Computed values

Task: estimate the PBE result for Zr2CN(110) (space group P4/mmm, no. 123) (13.8 Å film).
Answer: density of states at the Fermi level 0.254 states/eV per atom